Calculated properties

## MgCaBaAsP (Cmc2₁, #36), at 600 K
r2SCAN+rVV10 results
phonon frequency below which 50% of the heat is carried for a grain size of 100 nm: 54 cm⁻¹
phonon frequency below which 90% of the heat is carried for a grain size of 100 nm: 183 cm⁻¹

## Sc₂Se₂O₁₀Te (P2₁/c, #14), at 300 K
r2SCAN results
phonon frequency below which 50% of the heat is carried for a grain size of 100 nm: 47 cm⁻¹
phonon frequency below which 90% of the heat is carried for a grain size of 100 nm: 289 cm⁻¹

## Mn₂Tm₂O₇ (Fd3̄m, #227), at 300 K
r2SCAN+U results
phonon frequency below which 50% of the heat is carried for a grain size of 100 nm: 86 cm⁻¹
phonon frequency below which 90% of the heat is carried for a grain size of 100 nm: 361 cm⁻¹

## AlGaMgTe₃Se (P1, #1), at 300 K
r2SCAN+rVV10 results
phonon frequency below which 50% of the heat is carried for a grain size of 100 nm: 42 cm⁻¹
phonon frequency below which 90% of the heat is carried for a grain size of 100 nm: 83 cm⁻¹